First-principles data

## monoclinic HfO2, nitrogen interstitial (N_i), net spin 0 μB at charge -1 and 1 μB at charge -2
r²SCAN + one-dimensional multiphonon theory with HSE06 coupling results
remark: one charge is never the lowest (negative U); one vibration describes it poorly; from an extrapolated curve; such values missed their lab check badly, and real capture can be far faster
direct multiphonon capture cross-section at 300 K (electron capture at charge -1): 5.5e-24 cm²